Simulation summary

Q: What does CCSD(T)//ωB97X-D3(BJ) give for the gas-phase dissociation SiH3(NMe2) → SiH3 + NMe2 (remark: not checked against measurements)?
A: The dissociation energy at 0 K is 3.83 eV.

Q: What does HISS give for the O2 interstitial in amorphous InGaZnO4 (remark: a learned potential made the glass; not checked against measurements, and a related check on crystals missed)?
A: The standard deviation over sites beside voids of the effective correlation energy U is 0.48 eV.

Q: What does transition-state theory on optB88-vdW//r2SCAN+rVV10 give for the reaction O-H* + Mo(NMe2)4 → O-Mo(NMe2)3* + HNMe2 (Mo(NMe2)4 = tetrakis(dimethylamido)molybdenum) at a full inhibitor layer of acetylacetone (enol) (bound by Hacac + OH* → C5H7O2* + H2O; 3.6 per nm²), less one molecule per cell, on OH-terminated amorphous Al2O3 (7.2 OH nm⁻²) (1.11 nm² cell, gas at 10 Pa) (remark: not checked against measurements; one patch of a glass that a learned potential made; the slab has a lower form; with estimated vibrations)?
A: The log10(net TOF / s⁻¹) at 150 °C, without competing reactions is -19.8, the log10(net TOF / s⁻¹) at 250 °C, without competing reactions is -17.0 and the log10(net TOF / s⁻¹) at 350 °C, without competing reactions is -15.1.

Task: estimate the HSE06-D3//r2SCAN+rVV10 result for MoF6 on clean Si0.5Ge0.5(100), p(2×2) reconstruction with asymmetric (buckled) dimers (coverage 0.82 per nm², intact) (remark: the same calculation in r2SCAN+rVV10 missed its lab check; partly dissociated, with a bond stretched by over 18%; the gap nearly closes, so it's sensitive to the cell and method; one random arrangement of the alloy).
Answer: E_ads (negative for stable adsorption) -3.16 eV

Q: What does PBE0-D3(BJ)//ωB97X-D3(BJ) give for the gas-phase dissociation Ga(allyl)2 → Ga(allyl) + allyl (remark: not checked against measurements)?
A: The dissociation energy at 0 K is 0.60 eV.

Q: What does ωB97M-V/SMD//B3LYP-D4 give for the fourth transition state in the aqueous cleavage of the Si-O bond of SiF3-OSiH3 (a cluster model of SiO2) by H2F3⁻ (3 further explicit waters, etchant at 1 mol/L, associative path; at this point: Si-O breaks)?
A: The WBI of the Si–O bond to the leaving group is 0.04, the IAO partial charge of the central Si is 2.08 e and the intrinsic atomic orbital (IAO) charge of the departing oxygen is -0.89 e.

Q: What does r2SCAN+rVV10 give for a Cl atom (in ClMoO2; bonded to Mo) of the adsorbed product of the step O-H* + MoO2Cl2 → O-MoO2Cl* + HCl on OH-terminated Si(111) (one OH per surface Si atom) (coverage 0.87 per nm²) (remark: an idealized termination; the product may have lower forms)?
A: The bond distance R(Cl–Mo) is 2.25 angstrom and the height h above the top non-H atom of the adsorbate-free slab is 3.2 angstrom.

Q: What does PBEsol give for a single Ni adatom on Cu(100) (remark: the same calculation in r2SCAN+rVV10 missed its lab check on metal adatoms)?
A: The energy of adsorption from the free atom (negative for stable adsorption) is -4.091 eV.